DFT results

We ran HSE06 on Au2ZnSiTe4 [I-42m] and found that its formation energy from the elements is -0.2 eV/atom.
When monoclinic CdMgPt₄La₄ [C2/m, no. 12] is calculated with r2SCAN, the formation energy from the elements is -1.0 eV/atom.
When orthorhombic CuIrZr [Cmcm, no. 63] is calculated with PBEsol, the formation energy from the elements is -0.6 eV/atom.
When rhombohedral CeLi₂CsCl₆ [R-3, no. 148] is calculated with MACE-MPA-0 (machine-learned potential), the formation energy from the elements is -2.1 eV/atom.
We ran PBEsol on trigonal AlIn₇N₄P₄ [P3m1, no. 156] and found that its formation energy from the elements is 0.0 eV/atom.
We ran PET-MAD-S 1.6 (machine-learned potential) on orthorhombic Sn₂Ge₃Si₃ [Cmm2, no. 35] and found that its formation energy from the elements is 0.1 eV/atom.
When trigonal Mo₂Nb₃TaC₃ [P3m1, no. 156] is calculated with HSE06 (remark: doubtful: it includes the strain energy of another functional's geometry), the formation energy from the elements is -0.5 eV/atom.
We ran r2SCAN on NaTlAu2Te2 [P-3m1] and found that its formation energy from the elements is -0.4 eV/atom.
We ran HSE06 on tetragonal Y₄SbS₃ [I4/mmm, no. 139] and found that its formation energy from the elements is -1.9 eV/atom.
We ran vdW-DF3-opt2 on Ba2MgH6 [Fm-3m] and found that its formation energy from the elements is -0.5 eV/atom.
We ran PBEsol on tetragonal Mg₅S₃Te₂ [I-4m2, no. 119] and found that its formation energy from the elements is -1.1 eV/atom.
When trigonal Mo₂W₂TiC₅ [P3m1, no. 156] is calculated with OFR2, the formation energy from the elements is -0.3 eV/atom.
We ran PBEsol on cubic Tl₂SBr₆ [Fm-3m, no. 225] and found that its formation energy from the elements is -0.5 eV/atom.
When ZrNi2P2 [P-3m1] is calculated with LDA (remark: doubtful: it includes the strain energy of another functional's geometry), the formation energy from the elements is -1.0 eV/atom.
When YAgSeS [Cm] is calculated with PET-OMAD-S (machine-learned potential), the formation energy from the elements is -1.3 eV/atom.
When Mg3WN3 [Cmcm] is calculated with PET-MAD-S 1.6 (machine-learned potential), the formation energy from the elements is -0.8 eV/atom.
When Ba2MgF6 [I4/mmm] is calculated with r2SCAN, the formation energy from the elements is -4.1 eV/atom.
When hexagonal CuBaP [P-6m2, no. 187] is calculated with AM05, the formation energy from the elements is -0.8 eV/atom.
When orthorhombic Co₂MoW₂Ta [Fmm2, no. 42] is calculated with HSE06, the formation energy from the elements is 0.2 eV/atom.
When monoclinic Mg₅Se₂STe₂ [Cm, no. 8] is calculated with PBEsol+D3 (remark: doubtful: it includes the strain energy of another functional's geometry), the formation energy from the elements is -1.1 eV/atom.
When BeMg2ZnS4 [P-42m] is calculated with PBEsol, the formation energy from the elements is -1.1 eV/atom.
We ran r2SCAN on trigonal Ga₂Al₂P₃Bi [P3m1, no. 156] and found that its formation energy from the elements is -0.4 eV/atom.
When tetragonal AlRbO₂ [I-42d, no. 122] is calculated with MACE-MPA-0 (machine-learned potential), the formation energy from the elements is -2.7 eV/atom.
When orthorhombic Zn₃TeS₂ [I2₁2₁2₁, no. 24] is calculated with optB88-vdW, the formation energy from the elements is -0.6 eV/atom.